{"formula": "Ta2CSeS", "sg": "P321", "xc": "optB88-vdW", "volume per atom [Å^3/atom]": 17.3}
{"formula": "K3MoO5", "sg": "P2_1/c", "xc": "r2SCAN+U", "density [g/cc]": 2.87, "decomposition energy (negative if stable) [meV/atom]": 91}
{"formula": "aragonite-type praseodymium borate", "xc": "DFT (r2SCAN)", "density [g/cc]": 5.51, "decomposition energy (negative if stable) [meV/atom]": -94}
{"formula": "Co18Ni14IrCu11", "sg": "R-3m", "xc": "DFT (r2SCAN)", "remark": "the magnetic order is undecided", "site magnetic moment (max.) [Bohr magnetons]": 2.00, "volume magnetization μ_0M [T]": 1.03, "magnitude of the spin polarization at the Fermi level [%]": 51, "energetic preference for ferromagnetism over the lowest-lying alternative ordering [meV per magnetic atom]": 0.0}
{"formula": "BaCdSe4Si", "sg": "I222", "xc": "r2SCAN+rVV10", "net magnetic moment μ [μB per atom]": 0.00}
{"formula": "SrLaRu2O6", "sg": "Pmn21", "xc": "DFT (r2SCAN)", "density [g/cc]": 7.08, "decomposition energy (negative if stable) [meV/atom]": 16, "cohesive energy E_c [eV atom⁻¹]": 5.76, "density of states at the Fermi level [per eV per atom]": 0.34}
{"formula": "Bi(TeO3)Cl", "sg": "Pnma", "xc": "hybrid DFT (HSE06)", "theoretical E_gap [eV]": 4.72}
{"formula": "In2Ti6N7", "sg": "R-3m", "xc": "DFT (r2SCAN)", "heat of formation [eV atom⁻¹]": -1.50}
{"formula": "Al3Br6Sb", "sg": "P2_1", "xc": "DFT (r2SCAN)", "net magnetic moment μ [μB per atom]": 0.00}
{"formula": "CaO4ScY", "sg": "Pnma", "xc": "DFT (r2SCAN)", "bulk modulus [GPa]": 126}
{"formula": "Rb2Te3", "sg": "Cmc2_1", "xc": "r2SCAN+rVV10", "bulk modulus [GPa]": 15}
{"formula": "SrBeSi2S6", "sg": "I4/mcm", "xc": "r2SCAN+rVV10", "G-modulus [GPa]": 23, "Young's modulus [GPa]": 57}